First-principles data

compound & space group & method & result \\
\hline
monoclinic CuI$_2$Cl & P2$_1$/m & r²SCAN+SOC & r2SCAN-calculated gap including spin-orbit effects 0.61 eV \\
monoclinic ordered Sr$_{1.5}$Ca$_{0.5}$Ni & C2/m & r²SCAN+rVV10 & magnetization 0.011 T; spin polarization P at the Fermi energy -7 % \\
MgIn4Sn & C2/c & r²SCAN & In 5s orbital occupancy per atom 1.3; occupied In 5s band center relative to the Fermi level -4.87 eV; In 5p orbital occupancy per atom 1.9; occupied In 5p band center relative to the Fermi level -3.49 eV; Sn 5s orbital occupancy per atom 1.6; occupied Sn 5s band center relative to the Fermi level -6.78 eV \\
tetragonal CaNaOF & P4/mmm & r²SCAN & conduction-band density-of-states effective mass 0.49 mₑ; effective DOS N$_c$ (T = 300 K) 8.6e+18 cm^-3; CB1–CB2 separation 0.74 eV; effective hole mass 1.3 mₑ; effective hole mass for density of states calculations 5.0 mₑ; N$_v$ at 300 K 2.8e+20 cm^-3 \\
Li5RuO5 & C2/m & r²SCAN & shortest Li–O bond length 1.93 angstrom; shortest Ru–O bond length 1.94 angstrom \\
monoclinic Eu$_4$CmO(BO$_3$)$_3$ & Cm & r²SCAN & V/N 14 Å^3/atom \\
monoclinic In$_5$Pt$_2$Mg$_4$ & P2/m & r²SCAN & K$_0$ 57 GPa \\
hexagonal CoZr$_6$Si$_2$ & P$\bar{6}$2m & r²SCAN & ε″ (interband, 0.5 eV) 71; ε″ (interband, 0.75 eV) 44; ε″ (interband, 1 eV) 33; ε″ (interband, 1.25 eV) 32; ε″ (interband, 1.5 eV) 28; ε″ (interband, 2 eV) 18 \\
monoclinic UTlK$_2$Br$_6$ & C2/m & r²SCAN+U & main component V$_{zz}$ of the EFG tensor at K -0.82 ×10²¹ V/m²; EFG asymmetry parameter η at the K site 0.65; magnitude of C$_Q$(K) 1.19 MHz; highest ν$_{NQR}$(K) 0.638 MHz; main component V$_{zz}$ of the EFG tensor at Tl -3.28 ×10²¹ V/m²; EFG asymmetry parameter η at the Tl site 0.65 \\
tetragonal Cd$_2$Au$_4$Sr & I4/mmm & r²SCAN & avg. Bader vol. (Sr) 17.8 Å^3; avg. Bader vol. (Au) 23.8 Å^3; avg. Bader vol. (Cd) 17.3 Å^3 \\
tetragonal MgScSi & I4/mmm & r²SCAN & Sc 3d contribution to N(E$_F$) in states per eV per Sc atom 0.58; Si 3p contribution to N(E$_F$) in states per eV per Si atom 0.21 \\
orthorhombic Ag$_5$CuCa$_6$ & Cmmm & r²SCAN & elastic shear modulus 16.1 GPa; E 42.6 GPa; transverse contraction ratio 0.32; ρ 4.75 g/cm³; B 40.3 GPa; universal anisotropy index A^U 0.17 \\
Zr6PdIn2 & P-62m & r²SCAN & ρλ figure of merit along the worst transport axis 36.7 ×10⁻¹⁶ Ω m² \\
Ca2AuZn2As3 & P63/mmc & r²SCAN & As 4p orbital occupancy per atom 4.7; occupied As 4p band center relative to the Fermi level -3.55 eV \\
orthorhombic ordered Ba$_{0.8}$Sr$_{0.2}$S & Immm & r²SCAN+rVV10 & hole effective mass along [010] 0.79 mₑ; hole effective mass along [100] 1.0 mₑ; hole effective mass along the c axis 1.0 mₑ \\
CsCrN2 & Fd-3m & HSE & theoretical bandgap E$_g$ for a single spin orientation 3.04 eV \\
MnNi4Sn & C2/m & r²SCAN & Mn-site μ$_{spin}$ magnitude (incl. SOC) 3.55 Bohr magnetons \\
C6H13O3PSe & Cc & r²SCAN+rVV10 & main component V$_{zz}$ of the EFG tensor at P -5.78 ×10²¹ V/m²; EFG asymmetry parameter η at the P site 0.47; main component V$_{zz}$ of the EFG tensor at Se -53.4 ×10²¹ V/m²; EFG asymmetry parameter η at the Se site 0.44 \\
trigonal Cu$_2$YLiP$_2$ & P$\bar{3}$m1 & r²SCAN & ε″ (interband, 0.5 eV) 1.3; ε″ (interband, 0.75 eV) 6.5; ε″ (interband, 1 eV) 10; ε″ (interband, 1.25 eV) 15; ε″ (interband, 1.5 eV) 16; ε″ (interband, 2 eV) 15 \\
rhombohedral WCe$_6$O$_{12}$ & R$\bar{3}$ & r²SCAN+U & avg. Bader vol. (Ce) 17.5 Å^3; avg. Bader vol. (W) 10.5 Å^3; avg. Bader vol. (O) 14.5 Å^3 \\
rhombohedral MoCsCl$_6$ & R3m & r²SCAN+U+rVV10 & electron mass m* in the basal (ab) plane 5.7 mₑ; electron mass parallel to the c-axis 4.2 mₑ \\
BaCeN2 & P63/mmc & HSE & theoretical lowest direct bandgap 1.71 eV; theoretical band gap in the presence of spin-orbit coupling 1.50 eV \\
tetragonal Fe$_2$Hf$_3$ & P4/mmm & r²SCAN & theoretical band gap 0.0 eV \\
monoclinic PaCa$_2$Cs$_3$S$_6$ & C2/m & r²SCAN+rVV10 & shortest Pa–S bond length 2.67 angstrom; shortest Ca–S bond length 2.86 angstrom; shortest Cs–S bond length 3.43 angstrom \\